{"compound": "YTlSe2", "space_group": "P63/mmc", "system": "-2% biaxial strain in the (0001) plane", "method": "rev-vdW-DF2", "theoretical Eg [eV]": 1.20}
{"compound": "SrBaH3Cl", "space_group": "C2/m", "method": "HISS+SOC", "theoretical Eg [eV]": 3.29}
{"compound": "Al5Cu", "space_group": "I4/mcm", "method": "DFT (r2SCAN)", "theoretical Eg [eV]": 0.00}
{"compound": "Mg4RbP2As", "space_group": "P4/mmm", "method": "PBEsol+D3(BJ)", "theoretical Eg [eV]": 0.97}
{"compound": "Sc2Ge2Se7", "space_group": "C2/m", "method": "mTASK", "theoretical Eg [eV]": 0.36}
{"compound": "AlGa3P2Sb2", "space_group": "Cmm2", "system": "uniaxial strain ∥ [001]: +4.5%", "method": "QSGW", "theoretical Eg [eV]": 1.06}
{"compound": "CuGePS", "space_group": "R3m", "system": "under +1.12% shear between [1-100] and [11-20]", "method": "DFT (r2SCAN)", "theoretical Eg [eV]": 0.00}
{"compound": "ZnGa2Se3S", "space_group": "Cm", "method": "HISS+SOC", "theoretical Eg [eV]": 2.62}
{"compound": "InSc5N6", "space_group": "P-3m1", "method": "DFT (r2SCAN)", "theoretical Eg [eV]": 0.73}
{"compound": "CoAuNa2O4", "space_group": "Cm", "method": "r2SCAN+rVV10", "theoretical Eg [eV]": 1.52}
{"compound": "Ga2Ti6O", "space_group": "Fm-3m", "method": "DFT (LDA)", "theoretical Eg [eV]": 0.00}
{"compound": "Ga2Si2O7", "space_group": "C2/m", "method": "DD-r2SCANH", "theoretical Eg [eV]": 7.53}
{"compound": "Sn2HfS5Se", "space_group": "Cm", "system": "uniaxial strain ∥ [001]: -1.5%", "method": "MS1", "theoretical Eg [eV]": 0.89}
{"compound": "AlGa2Ta", "space_group": "I4/mmm", "method": "hybrid DFT (HSE06)", "theoretical Eg [eV]": 0.00}
{"compound": "Be4PbSSe4", "space_group": "I-4m2", "system": "fixed CdBe4SSe4 cell", "method": "DFT (LDA)", "theoretical Eg [eV]": 0.31}
{"compound": "GaAlMg3S6", "space_group": "R3m", "method": "DFT (LDA)", "theoretical Eg [eV]": 0.47}
{"compound": "WNbTa4C3", "space_group": "P3m1", "method": "HISS", "theoretical Eg [eV]": 0.00}
{"compound": "CdLiNaSiS2Se2", "space_group": "P1", "method": "AM05", "theoretical Eg [eV]": 1.73}
{"compound": "ScInN2", "space_group": "P4/nmm", "method": "hybrid DFT (HSE06)", "theoretical Eg [eV]": 1.52}
{"compound": "Al3GaSb4", "space_group": "I-42m", "method": "DFT (r2SCAN)", "theoretical Eg [eV]": 1.11}
{"compound": "Ga5AlP4As2", "space_group": "P3m1", "method": "hybrid DFT (HSE06)", "theoretical Eg [eV]": 1.10}
{"compound": "cupric oxide (CuO)", "space_group": "P42/mmc", "method": "BLYP", "theoretical Eg [eV]": 0.00}
{"compound": "InTi5", "space_group": "P-62m", "system": "(0001) plane strained biaxially by -0.5%", "method": "hybrid DFT (HSE06)", "theoretical Eg [eV]": 0.00}
{"compound": "Cu6AlGe", "space_group": "P-6m2", "method": "r2SCAN+SOC", "theoretical Eg [eV]": 0.00}